RPBE on rescaled r²SCAN geometries predicts that the interstitial-interstitial B–H complex in Cu (space group Fm-3m) (108-site supercell, 4.37 Å apart, sharing no host neighbours, B beside 6 Cu, H beside 6 Cu) (remark: not checked against measurements; the lone B has another site of nearly the same energy) has an Eb (positive if bound) of 0.014 eV. DFT-r2SCAN predicts that the Cu-Ti pair (Cu on Al's site and Ti on Al's site) in Al (space group Fm-3m) (108-site supercell, 2.91 Å apart, on lattice sites 2.82 Å apart, sharing 4 host neighbours) (remark: this method missed its lab check on indium's pairs in Cu and Ag; may not be converged with the k-mesh) has an Eb (positive if bound) of -0.053 eV. r²SCAN+rVV10 predicts that Cu adatom on freestanding pristine 1H-MoS2 monolayer, biaxially stretched by 2% (remark: this method missed its lab check) has an adsorption energy at the most stable site, relative to the isolated atom (positive = bound) of 1.95 eV, a relative energy of the permeation transition state (reference: isolated atom) of 1.27 eV, a most favorable site energy measured from bulk copper of 2.19 eV and a transition-state energy for passing through the sheet, relative to bulk Cu of 5.40 eV. HSE06+rVV10 on r²SCAN+rVV10 geometries predicts that a lone Ni atom on a free-standing graphene membrane with a 21.8° tilt grain boundary consisting of pentagons and heptagons (remark: the same calculation in r2SCAN+rVV10 missed its lab check) has an adsorption energy at the most stable site, relative to the isolated atom (positive = bound) of 0.82 eV, a relative energy of the permeation transition state (reference: isolated atom) of 3.42 eV, an energy of the lowest-energy site referenced to the adatom on the pristine sheet of -0.25 eV and a transition-state energy of through-layer migration, adatom on the pristine layer as reference of 3.99 eV.